formula, space group, system, functional, remark, result
Cu3AuI4, "P-43m, #215", -, N12, doubtful, mean electronic relative permittivity 6.657; long-wavelength refractive index (mean over directions) 2.580
K2LiSb, "F-43m, #216", -, PBEsol, doubtful, mean electronic relative permittivity 7.596; long-wavelength refractive index (mean over directions) 2.756
TlScF6, R-3, +3.6% uniaxial strain along [0001], r2SCAN, -, mean electronic relative permittivity 2.480; long-wavelength refractive index (mean over directions) 1.575
BaLaNO, "R3m, #160", -, PBEsol, doubtful, mean electronic relative permittivity 6.847; long-wavelength refractive index (mean over directions) 2.617
InGa5ScP7, "R3m, #160", -, PBEsol, doubtful, mean electronic relative permittivity 10.87; long-wavelength refractive index (mean over directions) 3.296
InGa2Al3P6, "P3m1, #156", -, GAM, -, mean electronic relative permittivity 8.148; long-wavelength refractive index (mean over directions) 2.854
CdGa2O4, "P-42m, #111", -, LDA, -, mean electronic relative permittivity 4.027; long-wavelength refractive index (mean over directions) 2.007; birefringence (extraordinary less ordinary index) -0.037
YAgSSe, "Cmm2, #35", +0.75% [010] uniaxial strain, r2SCAN+D3(BJ)-ATM, doubtful, mean electronic relative permittivity 7.532; long-wavelength refractive index (mean over directions) 2.744
BaO4IBr, Aea2, -, AM05, -, mean electronic relative permittivity 3.741; long-wavelength refractive index (mean over directions) 1.934
MgIn2Se4, "I-42m, #121", -, PBEsol, doubtful, mean electronic relative permittivity 7.272; long-wavelength refractive index (mean over directions) 2.697
Rb4SeTe, R-3m, -, PBEsol, -, mean electronic relative permittivity 3.479; long-wavelength refractive index (mean over directions) 1.865; birefringence (extraordinary less ordinary index) 0.001
LiGaS2, "I-42d, #122", -, EV93, -, mean electronic relative permittivity 4.455; long-wavelength refractive index (mean over directions) 2.111; birefringence (extraordinary less ordinary index) 0.061